First-principles data

* (101)-oriented alpha-cristobalite SiO2 with 4.9 Q3 Si-OH surface sites per nm², band of the Si-O stretch of O bonded to Al and Si (mixed with the Al-O stretch of O bonded to Al and Si; one mode per cell) at the reacting site before the step Al-O-H* + Hf(NMe2)4 → Al-O-Hf(NMe2)3* + HNMe2 (earlier: AlMe3 monomer binds at O-H and loses Me as CH4, then H2O replaces the grafted group's Me with OH, releasing CH4 (twice)), in-plane cell area of 1.6 nm²: PBEsol (remark: not checked against measurements; rough, from few k-points) per-cell infrared absorption intensity summed over x and y in the surface plane 270 km/mol